Simulation summary

| crystal | space group | system | functional | remark | result |
|---|---|---|---|---|---|
| zinc-blende InP | F-43m | Cd_In–Si_In complex, charge 0, Cs symmetry, local vibrational mode: the 5th highest of 8 found about its light atoms, mostly of atoms other than the defect's Si, in a phonon gap | r2SCAN | its lab check passed, but had no case like this; further local modes may be missing | harm. freq. 270 cm^-1 |
| diamond cubic Si | - | B_Si–Fe_i complex, charge +1, Cs but nearly C3v symmetry, local vibrational mode: the highest of 2 | HSE06 at r2SCAN's lattice | - | harmonic frequency calculated in the 64-atom host supercell with one k-point 646 cm^-1 |
| Ge-I | - | B_Ge–Sb_Ge complex, at the measured lattice, charge 0, C3v symmetry, local vibrational mode: the 2nd highest of 2, mainly a stretch of Sb-B | HSE06 | - | harmonic frequency calculated in the 64-atom host supercell with one k-point 489 cm^-1 |
| alpha-cristobalite SiO2 (101) surface carrying 4.9 × 10¹⁴ single silanols/cm² | - | band of the O-H stretch of weakly hydrogen-bonded OH bonded to Si (the lower in wavenumber of 2 such; one mode per cell) at the reacting site before the step O-Hf(C5H5)2Cl* + H2O → O-Hf(C5H5)2(OH)* + HCl (earlier: HfCp2Cl2 binds at O-H and loses Cl as HCl), 1.6 nm² per periodic cell | rev-vdW-DF2 | such values missed their lab check in r2SCAN+rVV10 | harm. freq. 3545 cm^-1 |